Computed values

WC gives TiIrCo4 (space group F-43m) (uniaxial strain ε = +2.4% along [001]) a D(E) averaged from about 0.2 eV below to about 0.2 eV above EF of 1.234 states/eV per atom, a degree of spin polarisation around EF of -57.78 % and a maximum atom-resolved spin moment of 1.490 Bohr magnetons.
vdW-DF-cx gives TaMo2Ni (space group R-3m) a D(E) averaged from about 0.2 eV below to about 0.2 eV above EF of 0.943 states/eV per atom and a mean carrier speed at the Fermi energy of 3.922 10⁵ m/s.
r2SCAN gives IrPtAg2Al4 (space group P4mm) a D(E) averaged from about 0.2 eV below to about 0.2 eV above EF of 0.272 states/eV per atom.
TM gives Ta3ZnN (space group Cmcm) a D(E) averaged from about 0.2 eV below to about 0.2 eV above EF of 0.375 states/eV per atom.
LDA predicts that MnFe4Al3 (space group P4/mmm) (+2% uniaxial strain along [001]) (remark: doubtful) has a D(E) averaged from about 0.2 eV below to about 0.2 eV above EF of 0.943 states/eV per atom, a degree of spin polarisation around EF of 53.91 %, a maximum atom-resolved spin moment of 1.439 Bohr magnetons, an E_MAE (easy axis > 0) of 0.032 meV per atom, a MAE density (easy axis if positive) of 0.467 MJ/m³ and a μ_orb of the most magnetic element of 0.020 Bohr magnetons.
PBEsol predicts that Zr2VReGe2 (space group P-4m2) has a D(E) averaged from about 0.2 eV below to about 0.2 eV above EF of 0.758 states/eV per atom.
HSE06 gives CrRh2Sn (space group Fm-3m) a D(E) averaged from about 0.2 eV below to about 0.2 eV above EF of 0.340 states/eV per atom, a degree of spin polarisation around EF of 71.83 % and a maximum atom-resolved spin moment of 3.562 Bohr magnetons.
PBEsol predicts that Ru7Al3 (space group C2/m) (at a pressure of 8 GPa) has a D(E) averaged from about 0.2 eV below to about 0.2 eV above EF of 0.745 states/eV per atom.